Within r²SCAN+rVV10, the reaction [C5H7O2]* + HfCp2Cl2 → Cl* + [C5H7O2]Hf(C5H5)2Cl* (HfCp2Cl2 = dichlorobis(cyclopentadienyl)hafnium) at a full inhibitor layer of acetylacetone (enol) (bound by Hacac → C5H7O2* + ½ H2; 2.7 per nm²) on bare W(110) (1.48 nm² cell) (remark: an unconfirmed saddle) is found to have a Bader atomic charge of the W atom taking part in the reaction, at the transition state of 0.12 e, a Bader atomic charge of the O atom taking part in the reaction, at the transition state of -1.23 e, a Bader atomic charge of the Hf atom taking part in the reaction, at the transition state of 2.27 e and a Bader atomic charge of the Cl atom taking part in the reaction, at the transition state of -0.69 e.

the transition state of the gas-phase protolysis Ru(CH3)Cp(CO)2 + CH3OH → Ru(CH3O)Cp(CO)2 + CH4 (singlet path) was studied in ωB97X-D3(BJ), where its r_H–C (forming bond) equals 1.30 angstrom and its Mayer bond order of the forming H-C bond equals 0.56.